R3m NiS(11-20) on Cmcm SnSe(010) / r2SCAN+rVV10 / shortest distance across 2.81 Å / interface dipole 0.92 eV
titanium disilicide (111) (Fddd)/silver indium telluride (110) (I-42d) interface / r2SCAN+rVV10 / shortest distance across 2.42 Å / interface dipole 0.17 eV
tantalum diantimonide (10-1) (C2/m)/silver metagermanate (010) (P2_12_12_1) interface / r2SCAN+rVV10 / shortest distance across 1.90 Å / interface dipole -0.27 eV
P63/mmc Ru(0001) on I4/mmm SrO2(001) / r2SCAN+rVV10 / shortest distance across 1.95 Å / interface dipole -0.04 eV
Zr3Te(110) (I-4)/strontium nitride bromide (10-14) (R-3m) interface / r2SCAN+rVV10 / shortest distance across 2.05 Å / interface dipole 2.16 eV
LiTl(110) (Pm-3m)/selenium(10-10) (P3_121) interface / r2SCAN+rVV10 / shortest distance across 2.38 Å / interface dipole -1.15 eV
Nb2AlC(0001) (P6_3/mmc)/tin monoxide (001) (P4/nmm) interface / r2SCAN+rVV10 / shortest distance across 2.78 Å / interface dipole 0.62 eV
Im-3m Cr(100) on R-3m Ba2NF(10-14) / r2SCAN+rVV10 / shortest distance across 1.82 Å / interface dipole 2.79 eV